Calculations on Si substituting for As in BaPt2As2 (I4/mmm) (1 in 10) with DFT-r2SCAN yield a N(E) within ~0.4 eV of E<sub>F</sub> of 0.419 states/eV per atom.